| Crystal | Space group | Case | lab value | Functional | Remark | Result |
|---|---|---|---|---|---|---|
| Cs$_2$U$_2$O$_7$ | C2/m | Ba-on-Cs substitution (BaCs), 25% Ba | - | DFT-HSE06 | - | calculated largest gap near E$_F$ 1.720 eV; calculated energy separation between the highest filled and lowest empty states 1.002 eV; net magnetic moment of the simulation cell (spin only) 1 Bohr magnetons; highest spin moment of any atom 1.024 Bohr magnetons |
| Hf$_3$TiS$_4$Se$_4$ | - | Te-on-S substitution (TeS) (site 4 of 4) in a sheet, 1 in 12 | - | sX-LDA | - | calculated largest gap near E$_F$ 0.890 eV; calculated energy separation between the highest filled and lowest empty states 0.890 eV |
| YSc2N3 | Cmcm | S substituting for N (next to 4 Sc and 1 Y), 1 in 18 | - | mBEEF | - | calculated largest gap near E$_F$ 1.124 eV; calculated energy separation between the highest filled and lowest empty states 0.000 eV |
| FeSeO$_3$F | P2$_1$/c | N-on-O substitution (NO) (site 1 of 3), 1 in 24 | - | LDA+U | not the ground state | calculated largest gap near E$_F$ 0.585 eV; calculated energy separation between the highest filled and lowest empty states 0.585 eV |
| In7AlP2As6 | Pmm2 | Sb substituting for P (next to 4 In), 1 in 4 | - | DFT-r2SCAN | - | calculated largest gap near E$_F$ 0.384 eV; calculated energy separation between the highest filled and lowest empty states 0.384 eV |
| MgCd$_2$Hg$_2$Te$_5$ | Cm | - | - | GW (G0W0 from r2SCAN) | - | calculated largest gap near E$_F$ 1.000 eV; calculated energy separation between the highest filled and lowest empty states 1.000 eV |
| diamond cubic Si | - | substitutional Fe (FeSi), 1 in 32 | undoped Si (diamond, Fd-3m): band gap = 1.11 eV (298 K) | DFT-HSE06 | - | calculated largest gap near E$_F$ 1.177 eV; calculated energy separation between the highest filled and lowest empty states 1.177 eV |
| RuNaF6 | R-3 | - | - | DD-r2SCANH | - | calculated largest gap near E$_F$ 7.832 eV; calculated energy separation between the highest filled and lowest empty states 7.832 eV; highest spin moment of any atom 2.472 Bohr magnetons |